Calculated properties

At the r2SCAN+U level, V<sub>3</sub>MoO<sub>6</sub> (space group R3, no. 146) shows a maximum local magnetic moment of 1.61 μ_B, a magnetisation μ<sub>0M</sub> of 0.00 T and an energy of the lowest non-ferromagnetic order relative to the ferromagnetic state of -64 meV per magnetic atom. According to r2SCAN, AlHTe (space group Pbca, no. 61) has a CBM effective mass of 0.38 m0. According to r2SCAN, ScTaO<sub>4</sub> (scandium tantalate) (space group P-42<sub>1</sub>m, no. 113) has an ε<sub>∞</sub> of 4.82, a frequency of the lowest Γ-point optical mode of 121 1/cm, a highest zone-centre phonon wavenumber with the longitudinal-optical (LO) correction of 858 1/cm, an average frequency ω<sub>avg</sub> of the polar lattice vibrations of 216 1/cm and a lowest principal static relative permittivity of 30.3. At the r2SCAN level, the (101) surface of TiSnF6 (space group P1) shows a γ<sub>surf</sub> of 0.28 J/m2. At the r2SCAN+rVV10 level, (NO)F·4HF (space group Cc, no. 9) shows a total magnetic moment per atom of 0.00 μB/atom. At the r2SCAN with independent particles and HSE06's gap, where absorption reaches 1 per μm level, Cu<sub>2</sub>In<sub>2</sub>TeS<sub>3</sub> (space group C2, no. 5) shows an E(α = 1 μm⁻¹) of 1.11 eV. According to r2SCAN, Cs<sub>2</sub>RbSrSiS<sub>4</sub>I (space group P2<sub>1</sub>/c, no. 14) has a crystallographic density D<sub>x</sub> of 3.49 g/cc, a formation energy with respect to competing phases of 16 meV/atom and an energy of cohesion of 3.79 eV/atom. At the HSE06 level, Cu<sub>3</sub>Hg<sub>2</sub>Ga<sub>3</sub>Ge<sub>4</sub>Te<sub>16</sub> (space group P-4, no. 81) shows a calculated E<sub>g</sub> of 1.13 eV. According to a fit to the RPA's screening (on r2SCAN's bands), LiCaCuGeS<sub>4</sub> (space group Pc, no. 7) has a range-separation parameter of 1.23 Å⁻¹. At the PBEsol level, Ta2Nb4InSn (space group Pmmm) shows a mean atomic volume of 18.2 Å3/atom. At the r2SCAN+rVV10 level, the (100) facet of TlGa<sub>5</sub>Te<sub>8</sub> (space group I-4m2, no. 119) shows a γ<sub>surf</sub> of 0.37 J/m2. At the HSE06 level, K2HgSiO4 (space group I-4) shows an electron density-of-states effective mass (HSE06) of 0.54 m0, a N<sub>v</sub>*K* (electrons, HSE06) of 1, a smallest principal electron effective mass (HSE06) of 0.54 m0, an effective mass m* of electrons along the axis of largest mass from the HSE06 hybrid functional of 0.57 m0, an assured electron Fermi-surface complexity factor N<sub>v</sub>*K* at the HSE06 level of 1 and an assured DOS mass m<sub>d</sub>* for electrons from HSE06 of 0.54 m0. According to LDA, MoS2 (space group P63/mmc) has a compression modulus of 61 GPa. Experimentally, MoS2 (P63/mmc) has a bulk modulus of 53.4 GPa. At the r2SCAN+rVV10 level, TlBi (space group P4/mmm, no. 123) shows a crystallographic density D<sub>x</sub> of 11.10 g/cc, an energy of cohesion of 2.44 eV/atom and a N(E<sub>F</sub>) of 0.51 per eV per atom. At the r2SCAN level, GaS<sub>2</sub> (space group R3m, no. 160) (wavelength: 633, thickness: 10) shows a smallest principal plasma frequency ħω_p of 0.20 eV, an intermediate principal plasma energy normalized to the largest of 1, an optical transmission window width above the lowest-energy plasmon of 0.05 eV, an optical reflectivity at a wavelength of 633 nm of 19 %, a localised surface plasmon Q factor (−ε<sub>1</sub>/ε<sub>2</sub>) for 633 nm light of 0.00 and a CIE L* of 43. According to r2SCAN+rVV10, RbSr10SnSb9 (space group Cc) has a modulus of rigidity of 22 GPa and a Young's modulus E of 55 GPa. At the r2SCAN+rVV10 level, In2SnBi2 (space group C2/m) shows a plasma frequency along the a axis of 8.08 eV, a b-axis plasma frequency of 8.08 eV, an ω<sub>p</sub>,c of 7.75 eV and a largest plasma energy ħω_p along any direction of 8.08 eV. According to r2SCAN, for the best-conducting or the mean polarisation, U2Re2C3 (space group C2/m) (wavelength: 633, thickness: 10) (remark: above a zero of ε1 at 0.13 eV that is too damped to count) has an energy of the first plasmon for the polarisation of highest conductivity or averaged over polarisations of 17.88 eV. At the HSE06 level, ZrS<sub>2</sub> (zirconium disulfide) (space group P-3m1, no. 164) shows a calculated direct gap E<sub>g</sub>^dir of 2.36 eV. According to r2SCAN, Cs<sub>2</sub>YReN<sub>4</sub> (space group Pmn2<sub>1</sub>, no. 31) has a formation energy of -0.83 eV/atom. At the r2SCAN level, FeCo<sub>2</sub>Si<sub>6</sub> (space group I4/mmm, no. 139) shows a compression modulus of 176 GPa. According to r2SCAN+rVV10, WMoS<sub>4</sub> (space group P-6m2, no. 187) has a modulus of rigidity of 34 GPa and a Young's modulus E of 85 GPa. At the r2SCAN level, CdGeN<sub>2</sub> (cadmium germanium nitride) (space group Pna2<sub>1</sub>, no. 33) shows a formation energy of -0.09 eV/atom. At the PBEsol, with the gap widened to HSE06's level, LiZrPtIn (space group F-43m, no. 216) (carriers: holes) shows a high-frequency dielectric constant with the band gap corrected to the HSE06 value of 16.8 and a static permittivity ε<sub>s</sub> (HSE06-corrected band gap) of 24.8. According to r2SCAN, IrB (iridium monoboride) (space group F-43m, no. 216) has a crystallographic density D<sub>x</sub> of 13.04 g/cc, a formation energy with respect to competing phases of 264 meV/atom and an energy of cohesion of 6.65 eV/atom. According to DD-r2SCANH with spin-orbit coupling, SrPbO2 (space group P21/m) has a calculated E<sub>g</sub> of 3.89 eV. At the r2SCAN+U level, Zn<sub>3</sub>Mn<sub>5</sub>O<sub>8</sub> (space group P-4, no. 81) shows a mean atomic volume of 12.7 Å3/atom. At the a photodiode's simulation (drift-diffusion, with HSE06's gap and carriers and r2SCAN+rVV10's spectrum) level, Tl<sub>2</sub>HgS<sub>4</sub> (space group I-42m, no. 121) (wavelength: 940, thickness: 800, diameter: 10, bias: 2.8, gap: HSE06, bands: hse06) shows a photodetector bandwidth of 20.88 GHz, a QE (λ = 940 nm) of 95 %, a product of 3 dB bandwidth and QE of 19.81 GHz and a J<sub>sat</sub> of 8156.6 A/cm². At the r2SCAN+rVV10 level, Se<sub>8</sub>S (space group P1, no. 1) (temperature: 300) shows a maximum directional lattice thermal conductivity at 300 K from the Boltzmann transport equation with r2SCAN of 2.77 W/(m K), a mean κ<sub>lat</sub> at 300 K with no phonon–isotope scattering (r2SCAN phonon BTE) of 1.37 W/(m K), a τ<sub>4ph</sub>⁻¹/τ<sub>tot</sub>⁻¹ for heat-carrying modes (r2SCAN-BTE, T = 300 K) of 11.1 %, a phonon mean free path at 50% cumulative lattice thermal conductivity at 300 K (BTE, r2SCAN) of 11.5 nm, an a-axis lattice thermal conductivity at 300 K (r2SCAN, phonon BTE) of 1.86 W/(m K) and a κ<sub>L</sub> along b at 300 K (r2SCAN, phonon BTE) of 1.87 W/(m K). According to Boltzmann equation in r2SCAN+U, spinel Cu<sub>2</sub>GeO<sub>4</sub> (remark: without scattering by spins) has a lattice thermal conductivity anisotropy κ<sub>max</sub>/κ<sub>min</sub> at 300 K (r2SCAN+U, BTE) of 3.88, a lattice thermal conductivity along the least conductive direction at 300 K (BTE, r2SCAN+U) of 6.62 W/(m K) and a mean phonon thermal conductivity κ<sub>ph</sub> at 300 K calculated using r2SCAN with a Hubbard U correction of 19.3 W/(m K). According to r2SCAN, MnTcN (space group P6<sub>3</sub>mc, no. 186) has a maximum local magnetic moment of 3.18 μ_B, a magnetisation μ<sub>0M</sub> of 0.00 T and an energy of the lowest non-ferromagnetic order relative to the ferromagnetic state of -292 meV per magnetic atom. According to r2SCAN+rVV10, BaPbV<sub>2</sub>O<sub>7</sub> (space group P2<sub>1</sub>/c, no. 14) has a formation energy of -2.66 eV/atom.